Within PBEsol, neutral V_{N} (next to 3 Ga and 1 In) in InGaAlN3 (P3m1, No. 156) (24-atom supercell, elemental reference states) is found to have an E_form of 2.81 eV.